DFT results

crystal & symmetry & system & theory & remark & result \\
\hline
Cu₅Ag₂ & No. 139 & - & r2SCAN+rVV10 & - & calculated energy gap 0.00 eV \\
Al6Te2Se3S & P3m1 & +2% biaxial strain in the (0001) plane, other dimensions held & HSEsol & - & calculated lowest direct band-gap energy E_dir 2.073 eV \\
In₄V₂Ca & No. 139 & - & r²SCAN & not the ground state & net spin moment 0.66 μB/atom \\
Pd3Co3Ni & I4mm & - & MACE-MPA-0 (machine-learned potential) & - & bulk modulus K 182 GPa \\